Calculated properties

additional nickel atom in an amorphous SiBCN matrix containing 8% hydrogen, in charge state -1, E_F = (E_VBM + E_CBM)/2, averaged over the most favourable site per cell / DFT-r2SCAN (remark: not checked against measurements; the glass is a bond-switching model; the guest binds to a flaw of the glass in some cells; the glass settled further in some cells) / dissolution energy relative to bulk Ni: 0.99 eV / solution energy relative to an isolated Ni atom: -3.60 eV
amorphous mixed oxide of indium, gallium and zinc in the atomic proportions 5:1:6, O atom (bonded to 2 In and 2 Zn; 3.75 Å from the defect) at an O vacancy with one H 2.5 Å away (charge -1; as H on metal; the missing O was bonded to 2 In and 2 Zn; the metals nearest to the vacant site are In at 1.6 Å, In at 1.9 Å, In at 2.5 Å, Zn at 2.5 Å and Zn at 2.8 Å) / HSE06 on r2SCAN geometries (remark: such values missed their lab check; a learned potential made the glass; it may ionize in a larger cell; metals trap two of the electrons, and in HSE06 such forms are almost never as stable as charge +1; includes a lasting rearrangement of the glass) / NQCC C_Q for ¹⁷O: 3.18 MHz
amorphous mixed oxide of indium, gallium and zinc in the atomic proportions 1:3:6, O atom (bonded to 1 Ga and 2 Zn at 1.90 to 2.01 Å), defect-free, melt-quenched sample 6 / LAK on r2SCAN geometries (remark: such values missed their lab check; a learned potential made the glass) / NQCC C_Q for ¹⁷O: 4.83 MHz
diplatinum silicide (space group I4/mmm, tetragonal), unsupported nanowire of diameter 0.8 nm with its axis along [110], made, 18 atoms per unit cell, composition Pt₁₂Si₆, T = 300 K, transport along the wire axis, projected onto atomic spheres / DFT-r2SCAN (remark: gapped, so only thermal carriers conduct and the value is very unsure) / proportion of the total ballistic conductance G_bal on atoms with reduced coordination: 87.0 %
free-standing (100) nanosheet of β-Ga₂O₃ (C2/m) containing 6 layers of cations, Miller indices for a 12.2 × 3.0 × 5.8 Å cell, 2×1 supercell, unpassivated, 2 Zn_Ga + 1 V_O per 35 Å² cell, dopants in the central layers / r2SCAN+rVV10 (remark: not checked against measurements) / ECN_av(Zn): 3.95 / mean distance from Zn to its bonded neighbours: 1.946 Å / avg. Zn partial charge (Bader): 1.30 e / Zn–Zn nearest-neighbour separation: 3.00 Å / smallest separation between zinc and a vacant oxygen site: 2.05 Å / mean per-bond change in bond vector at large distances from the dopants: 0.01 Å
dissociation of adsorbed OCFO into adsorbed CO₂ and F on Ir(100) / rev-vdW-DF2 (remark: not checked against measurements) / energy of reaction with all species adsorbed separately: 0.17 eV
reaction Co(iPr-amd)2* → Co(CH3CH(CH3)NC(CH3)NC(CH3)CH3)(iPr-amd)* + H* on Co/Si-terminated CoSi(100) precovered with 14.1 Si per nm², 1.56 nm² cell, iPr-amd: N,N'-diisopropylacetamidinate / RPBE//rev-vdW-DF2 (remark: the surface itself rearranges; DFT didn't follow the whole path; may be bound too weakly, as this method favours another spin; the reactant is unbound in this method, so this means little) / barrier height from the adsorbed reactant to the transition state: 2.04 eV
α-PdCl₂ (110) surface, reaction Pd* + 2 Cl* + 2 PMe3(g) → Pd vacancy + PdCl2(PMe3)2(g) at a top Pd atom (originally bonded to 4 Cl), 1.55 nm² supercell / r2SCAN+rVV10 (remark: not checked against measurements) / ΔE_rxn per atom removed (overall reaction): 0.07 eV